1. Sc₃C₂Sb (No. 194), W atom occupying a Sc lattice site (3-fold site), on 1 of 18 sublattice sites: optB88-vdW (remark: doubtful: it includes the strain energy of another functional's geometry) substitution energy E_sub -0.1 eV
2. Au₁₃Cu₂ (No. 2), In atom occupying an Au lattice site (site 6 of 7), on 1 of 26 sublattice sites: HSE06 substitution energy E_sub -0.6 eV
3. Pd₃Bi (No. 51), P atom occupying a Bi lattice site (site 2 of 2), on 1 of 8 sublattice sites: HSE06 substitution energy E_sub 0.7 eV
4. In₅As₂Sb₃ (No. 8), Se atom occupying a Sb lattice site (site 2 of 3), on 1 of 9 sublattice sites: HSE06 (remark: doubtful) substitution energy E_sub -0.1 eV
5. Cs₃MnH₅ (No. 140), Rb atom occupying a Cs lattice site (8-fold site), on 1 of 12 sublattice sites: HSE06 substitution energy E_sub 0.1 eV
6. Ba₂ScBiO₆ (No. 225), Hf atom occupying a Bi lattice site, on 1 of 4 sublattice sites: r2SCAN (remark: doubtful) substitution energy E_sub -6.7 eV
7. 1T-PdTe₂, Br atom occupying a Te lattice site, on 1 of 18 sublattice sites: r2SCAN substitution energy E_sub -0.1 eV
8. Sc₂MnRh₅B₂ (No. 127), vanadium atom occupying a Mn lattice site, on 1 of 4 sublattice sites: r²SCAN+rVV10 (remark: not the ground state) substitution energy E_sub 0.1 eV
9. InAsS₄ (No. 82), P atom occupying an As lattice site, on 1 of 5 sublattice sites: PET-OMat-S+D3(BJ) (machine-learned potential) substitution energy E_sub -1.1 eV
10. chalcopyrite CuInTe₂, Mo atom occupying an In lattice site, on 1 of 8 sublattice sites: PBEsol substitution energy E_sub 2.7 eV
11. AgAlO₂ (No. 33), S atom occupying an O lattice site (3-fold site), on 1 of 16 sublattice sites: HSE06 (remark: doubtful: two programs disagree under PBEsol) substitution energy E_sub 2.5 eV
12. La₃Cu (No. 62), Sr atom occupying a La lattice site (15-fold site), on 1 of 24 sublattice sites: BEEF-vdW (remark: doubtful: it includes the strain energy of another functional's geometry) substitution energy E_sub 0.3 eV
13. CaGa4O7 (C2/c), Se substituting for O (site 1 of 4), 1 in 14: MACE-MPA-0 (machine-learned potential) substitution energy E_sub 4.1 eV
14. Sn₆SiO₈ (No. 119), Zn atom occupying a Sn lattice site, on 1 of 12 sublattice sites: PBEsol substitution energy E_sub 0.7 eV
15. Zr₃NbC₄ (No. 65), Hf atom occupying a Zr lattice site (site 1 of 2), on 1 of 12 sublattice sites: SevenNet-0 (machine-learned potential) substitution energy E_sub -0.2 eV
16. A15 V₃Ge, Be atom occupying a Ge lattice site, on 1 of 8 sublattice sites: HSE06 substitution energy E_sub 2.2 eV
17. ScAlN2 (P4mm), Zr substituting for Sc (site 1 of 3), 1 in 12: HSE06 (remark: doubtful: it includes the strain energy of another functional's geometry) substitution energy E_sub 0.9 eV
18. TiPtO4 (I41md), P substituting for O (next to 2 Pt and 1 Ti), 1 in 24: r2SCAN substitution energy E_sub 3.7 eV
19. Cs4FeO3 (P-1), Au substituting for Fe, 1 in 4: PBEsol substitution energy E_sub 1.1 eV
20. Ba2YTaO6 (I4/m), Ca substituting for Y, 1 in 4: PBEsol substitution energy E_sub 3.9 eV
21. BaCa₃Pd (No. 221), Cd atom occupying a Pd lattice site, on 1 of 8 sublattice sites: r2SCAN (remark: doubtful) substitution energy E_sub 1.2 eV
22. Cu₂SO₅ (No. 12), P atom occupying an O lattice site (site 3 of 4), on 1 of 20 sublattice sites: HSE06 substitution energy E_sub 4.0 eV
23. Sr₂SnO₄ (No. 138), S atom occupying an O lattice site (site 2 of 3), on 1 of 16 sublattice sites: mBEEF (remark: doubtful: it includes the strain energy of another functional's geometry) substitution energy E_sub 3.9 eV
24. α-GeS, Bi atom occupying a Ge lattice site, on 1 of 16 sublattice sites: rVV10 (remark: doubtful) substitution energy E_sub 0.7 eV